First-principles data

r2SCAN+D3(BJ) gives K2NiF4-type Rb2MgF4 a lowest optical phonon at the zone centre (negative if imaginary) of 84.31 cm⁻¹, a mean electronic relative permittivity of 2.090, a long-wavelength refractive index (mean over directions) of 1.446 and a birefringence (extraordinary less ordinary index) of -0.004.